First-principles data

When TaPb$_{2}$ [Fddd, #70] (uniaxial strain ∥ [010]: +3%) is calculated with r2SCAN, the longest Pb bond length in the first coordination shell is 3.798 Å and the mean lateral strain ε$_{lat}$ is -1.003 %.
We ran r2SCAN on Cs2GeI4 [I4/mmm] and found that its E$_{form}$ is -1.3 eV per atom.
When LaPdCuZn [R3m] is calculated with HSE06, the E$_{form}$ is -0.6 eV per atom.
We ran HSE06 on MnFeRhGe [F-43m, #216] ((111)-plane biaxial strain: -2.4%, cell clamped out of plane) and found that its calculated VBM–CBM gap is 0.0 eV.